DFT results

optB88-vdW//r²SCAN+rVV10 predicts that the reaction Ru(EtCp)2 → C14H17Ru* + H* (by C-H scission; Ru(EtCp)2 = bis(ethylcyclopentadienyl)ruthenium) at a full inhibitor layer of ethanethiol (bound by EtSH → C2H5S* + ½ H2; 6.3 per nm²), less one molecule per cell, on bare ruthenium(0001) (1.57 nm² cell) (remark: not checked against measurements) has a ΔE_rxn (separated reactants → adsorbed products) of 0.11 eV.